Crystal & System & Functional & Remark & Result \\
\hline
Cl-covered m-HfO$_{2}$($\bar{1}$11) (terminal: 2.3 nm⁻², bridging: 6.9 nm⁻²) & methoxo(methyl)bis(methylcyclopentadienyl)hafnium adsorbed, lateral cell area: 1.31 nm² & transition-state theory on optB88-vdW//r²SCAN+rVV10 & not checked against measurements; includes the strain of a crowded layer & Arrhenius activation energy of molecular desorption (250 °C) 0.84 eV; log10 of the rate constant of molecular desorption in s⁻¹ (150 °C) 8.7; log10 of the rate constant of molecular desorption in s⁻¹ (250 °C) 10.6; log10 of the rate constant of molecular desorption in s⁻¹ (350 °C) 11.9; log10 of the rate constant of molecular desorption in s⁻¹ (450 °C) 12.8 \\
bare Ru(0001) & bis(cyclopentadienyl)cobalt adsorbed on a full inhibitor layer of bis(dimethylamino)dimethylsilane (bound by SiMe2(NMe2)2 → SiC6H17N2* + ½ H2; 1.9 per nm²), 1.57 nm² cell & transition-state theory on rev-vdW-DF2//r²SCAN+rVV10 & not checked against measurements; with estimated vibrations & Arrhenius activation energy of molecular desorption (250 °C) 0.53 eV; log10 of the rate constant of molecular desorption in s⁻¹ (150 °C) 10.2; log10 of the rate constant of molecular desorption in s⁻¹ (250 °C) 11.4; log10 of the rate constant of molecular desorption in s⁻¹ (350 °C) 12.2 \\
Cu (110), bare & HfCl4 adsorbed on a full inhibitor layer of aniline (bound by aniline → C6H6N* + ½ H2; 3.7 per nm²), less one molecule per cell,, lateral cell area: 1.08 nm² & transition-state theory on r²SCAN+rVV10 & not checked against measurements; with estimated vibrations & Arrhenius activation energy of molecular desorption (250 °C) 2.59 eV; log10 of the prefactor of molecular desorption in s⁻¹ (250 °C) 17.3; log10 of the rate constant of molecular desorption in s⁻¹ (150 °C) -13.6; log10 of the rate constant of molecular desorption in s⁻¹ (250 °C) -7.7; log10 of the rate constant of molecular desorption in s⁻¹ (350 °C) -3.7 \\
TiN(100) (clean surface) & (1,3-cyclohexadiene)(p-cymene)ruthenium adsorbed on a full inhibitor layer of acetic acid (bound by AcOH → C2H3O2* + ½ H2; 5.6 per nm²), less one molecule per cell,, lateral cell area: 1.78 nm² & transition-state theory on rev-vdW-DF2//r²SCAN+rVV10 & not checked against measurements; with estimated vibrations & Arrhenius activation energy of molecular desorption (250 °C) 0.76 eV; log10 of the rate constant of molecular desorption in s⁻¹ (150 °C) 9.9; log10 of the rate constant of molecular desorption in s⁻¹ (250 °C) 11.6; log10 of the rate constant of molecular desorption in s⁻¹ (350 °C) 12.8 \\
W (110), bare & (cyclopentadienyl)tris(dimethylamido)zirconium adsorbed on a full inhibitor layer of aniline (bound by aniline → C6H6N* + ½ H2; 2.7 per nm²), less one molecule per cell,, lateral cell area: 1.48 nm² & transition-state theory on rev-vdW-DF2//r²SCAN+rVV10 & not checked against measurements; with estimated vibrations & Arrhenius activation energy of molecular desorption (250 °C) 1.53 eV; log10 of the rate constant of molecular desorption in s⁻¹ (150 °C) 5.9; log10 of the rate constant of molecular desorption in s⁻¹ (250 °C) 9.4; log10 of the rate constant of molecular desorption in s⁻¹ (350 °C) 11.8 \\
amorphous SiO$_{2}$ surface bearing 4.1 OH groups per nm² & HfCl4 adsorbed on a full inhibitor layer of (tert-butyl)(dimethylamino)dimethylsilane (bound by SiMe2(tBu)(NMe2) + H* → SiC6H15* + C2H7N; 2.1 per nm²), less one molecule per cell,, lateral cell area: 1.45 nm² & transition-state theory on r²SCAN+rVV10 & not checked against measurements; one patch of a glass that a learned potential made; the slab has a lower form; with estimated vibrations & Arrhenius activation energy of molecular desorption (250 °C) 1.16 eV; log10 of the prefactor of molecular desorption in s⁻¹ (250 °C) 18.0; log10 of the rate constant of molecular desorption in s⁻¹ (150 °C) 4.3; log10 of the rate constant of molecular desorption in s⁻¹ (250 °C) 6.9; log10 of the rate constant of molecular desorption in s⁻¹ (350 °C) 8.7 \\
bare Mo(110) & (2,4-dimethylpentadienyl)(ethylcyclopentadienyl)ruthenium adsorbed, 1.12 nm² cell & transition-state theory on rev-vdW-DF2//r²SCAN+rVV10 & this method missed its lab check on desorption; crowded by its periodic images; the adsorbed molecule has a nearly broken bond & Arrhenius activation energy of molecular desorption (250 °C) 3.67 eV; log10 of the rate constant of molecular desorption in s⁻¹ (150 °C) -24.9; log10 of the rate constant of molecular desorption in s⁻¹ (250 °C) -16.5; log10 of the rate constant of molecular desorption in s⁻¹ (350 °C) -10.9; log10 of the rate constant of molecular desorption in s⁻¹ (450 °C) -6.8 \\